Q: What does r²SCAN give for the (11-20) surface of Hg2Zn3Se3Te2 in R3m (4.2 Å film)?
A: The mean distance to the nearest neighbour is 2.488 Å, the distance between the film's outermost nuclei is 3.189 Å and the shortest distance between two atoms is 2.371 Å.

Task: estimate the r²SCAN result for the (100) face of monoclinic Zr₂Te in C2/m, no. 12 (slab thickness = 7.6 Å).
Answer: mean distance to the nearest neighbour 2.942 Å, distance between the film's outermost nuclei 5.370 Å and shortest distance between two atoms 2.904 Å